Computed values

Crystal; Space group; Case; Theory; Remark; Result
Ta2W2VC5; I4/mmm, no. 139; -; HISS; -; computed band gap 0.00 eV
Ag4Cu; C2/c; (001) surface, 9.2 Å film; HSE; -; work function 4.40 eV
TiPdGe; P-62m; Cd substituting for Ge (next to 6 Pd and 3 Ti), 1 in 9; MS2; doubtful: the average over energy may be far from the value at the Fermi level itself, and can even change the other way; density of states within about 0.4 eV of the Fermi level 0.639 states/eV per atom
pyrite-type PdN2; -; As_N, 1/32 substitution; B3PW91; doubtful; "computed widest gap near the Fermi level 0.498 eV; computed gap between filled and empty levels 0.498 eV"
Pt2PdAl; Fmmm, no. 69; neutral Pd_Pt (12-fold site), 32 atoms/cell; HSE; -; density of states within about 0.4 eV of the Fermi level 0.413 states/eV per atom
Rb2OsF6; P-3m1, no. 164; neutral V_Rb, relative to the pure elements, supercell of 27 atoms; r²SCAN; doubtful: the cell's symmetry or starting geometry may have kept it from a lower structure; formation energy 3.18 eV
In2GaAs2Sb; I-4m2, no. 119; (100)-oriented surface, 10.7 Å thick; r²SCAN; -; electron affinity 4.10 eV
Fe2RhPd; P4/mmm, no. 123; neutral V_Pd, relative to the pure elements, supercell of 32 atoms; HSE; doubtful: it includes the strain energy of another functional's geometry; formation energy 2.21 eV
Pt3Ge2; Cmcm, no. 63; Sc_Ge (7-fold site), 1/12 substitution; r2SCAN+SOC; doubtful: it includes the strain energy of another functional's geometry; substitution energy -1.25 eV
Sr2Zr3O8; C2/m; -; r²SCAN; -; bulk modulus 115 GPa
Ca4Mg4Si3Ge; I4mm, no. 107; -; MS0; doubtful: it includes the strain energy of another functional's geometry; energy of mixing from CaMgGe and CaMgSi in the P4/nmm structure 0.463 meV/atom
Co4Pd5PtNi2; P1, no. 1; -; HSE; doubtful: it includes the strain energy of another functional's geometry; energy of mixing from Co2Pd3Ni and Co2Pt3Ni in the Cm structure 3.427 meV/atom
InGa3N2As2; Pm, no. 6; Se_As (next to 3 Ga and 1 In), 1/8 substitution; r²SCAN; -; substitution energy -0.54 eV
Ga2BAs2Sb; Imm2; (100) surface, 7.8 Å film; LDA; -; computed band gap 0.67 eV
In2Ga6AsSe7; P1, no. 1; pair in the middle configuration; rVV10; doubtful; "net spin moment of the cell 0.107 μB; largest spin moment on one atom 0.034 μB"
TaPd3; -; (10-10) film, ~14 Å slab cut parallel to the {10-10} planes of the hexagonal parent structure; HSEsol; -; density of states within about 0.2 eV of the Fermi level 0.434 states/eV per atom